First-principles data

polar o-phase (Pca21) HfO2 (101) film with 8 layers of metal ions and vacuum on both sides, polar along c, each face carrying 3 H2O per 36 Å² surface cell
functional: r2SCAN+rVV10
remark: not checked against measurements; it may have no barrier to the lower form; only metastable
cation layer 1–2 spacing (numbering from the +P face): 1.597 Å
cation layer 2–3 spacing (numbering from the +P face): 1.883 Å
cation layer 3–4 spacing (numbering from the +P face): 1.815 Å
cation layer 4–5 spacing (numbering from the +P face): 1.838 Å
cation layer 5–6 spacing (numbering from the +P face): 1.843 Å
cation layer 6–7 spacing (numbering from the +P face): 1.814 Å

amorphous gallium-zinc oxide (2:1 Ga:Zn), Ga atom (bonded to 4 O and 1 H; to 5 O without the defect; 1.94 Å from the defect) at an O vacancy holding one H (charge -1; as H on metal; the missing O was bonded to 3 Ga; nearest metals Ga at 1.9 Å, Ga at 1.9 Å, Ga at 2.3 Å, Zn at 3.2 Å and Ga at 3.3 Å)
functional: HSE06 on r2SCAN geometries
remark: such values missed their lab check; a learned potential made the glass; metals trap two of the electrons, and in HSE06 such forms are almost never as stable as charge +1
⁷¹Ga quadrupolar coupling constant C_Q: 28.1 MHz

clean W(110), reaction MoCp2H2 → MoH(C5H5)2* + H* (MoCp2H2 = bis(cyclopentadienyl)dihydridomolybdenum), simulation cell cross-section 1.13 nm²
functional: r2SCAN+rVV10
d_TS(Mo–H) of the bond cleaved in the reaction: 2.65 Å
TS imaginary frequency (lower bound): 565 cm^-1
ZPE(TS) − ZPE(separated reactants): -0.23 eV

non-crystalline Al2O3 with 7.2 surface OH groups per square nanometer, reaction O-[C4H12NSi]* + AlMe2(OiPr) → O-AlMe(OiPr)* + [C4H12NSi]Me (AlMe2(OiPr) = isopropoxodimethylaluminium) at a full inhibitor layer of bis(dimethylamino)dimethylsilane (bound by SiMe2(NMe2)2 + H* → SiC4H12N* + C2H7N; 1.8 per nm²), less one molecule per cell,, 1.11 nm² surface unit cell, gas-phase pressure of 10 Pa
functional: transition-state theory on optB88-vdW//r2SCAN+rVV10
remark: not checked against measurements; from a constrained structure, not a true saddle; one patch of a glass that a learned potential made; other bonds change too; the slab has a lower form; with estimated vibrations
log10 of the surface reaction rate constant relative to the adsorbed state, k in s⁻¹, T = 250 °C: -4.1